| compound | space group | case | theory | remark | γ_surf [J/m²] | measured |
|---|---|---|---|---|---|---|
| SnIrTe(001) | No. 14 | - | r2SCAN | - | 0.95 | - |
| LiAg₄F₅(130) | No. 79 | - | r2SCAN+rVV10 | - | 0.63 | - |
| CaGa₂SnN₄(100) | No. 121 | - | r2SCAN | - | 1.39 | - |
| yttrium platinum antimonide(210) | No. 216 | - | r2SCAN | - | 1.30 | - |
| FeCo₅Ga₂(114) | No. 139 | - | r2SCAN | - | 2.00 | - |
| Ta4Ni2C | Fd-3m | (331) surface, no spin | r2SCAN | - | 3.17 | - |
| Hf₆NiGa₂(213̄0) | No. 189 | no spin | r2SCAN | - | 2.07 | - |
| CoGa₄Al(100) | No. 140 | no spin | r2SCAN | - | 1.06 | - |
| Ba₃PdIn₂(010) | No. 15 | - | r2SCAN | - | 0.34 | - |
| ScAl2F9 | P-3m1 | (0001) surface | r2SCAN | - | 0.93 | - |
| LiSr₃RuO₆(112̄0) | No. 167 | - | r2SCAN | - | 1.09 | - |
| Mn₂Pd₃(111) | No. 65 | - | r2SCAN | - | 1.78 | - |
| Mn₃Fe(001) | No. 47 | - | r2SCAN | - | 1.74 | - |
| La₃CoCu(111) | No. 2 | no spin | r2SCAN | - | 0.82 | - |
| hydrated lime-II(111̄) | - | - | r2SCAN+rVV10 | - | 0.62 | Ca(OH)2 (P-3m1): mean surface energy = 1.18 J/m² (296 K, total surface energy (enthalpy), heat of solution) |
| WSi(312) | No. 198 | - | r2SCAN | - | 2.60 | - |
| Li2BeSiO4 | Pc | (011) surface | r2SCAN+rVV10 | may be polar | 1.20 | - |
| caesium aluminate(111) | No. 227 | - | r2SCAN | - | 0.96 | - |
| Cd₂ZnTe₂Se(100) | No. 36 | - | r2SCAN+rVV10 | - | 0.37 | - |
| Nb3Fe20B6 | Fm-3m | (110) surface | r2SCAN | - | 2.69 | - |
| Sr₄Ni₃O₉(011̄1) | No. 150 | - | r2SCAN | may be polar | 1.19 | - |
| Ti₃InO(221) | No. 221 | - | r2SCAN | - | 1.60 | - |
| Ag₂MgSiSe₃S(010) | No. 8 | - | r2SCAN | - | 0.45 | - |
| Ni₅Ir(100) | No. 12 | - | r2SCAN | - | 2.30 | - |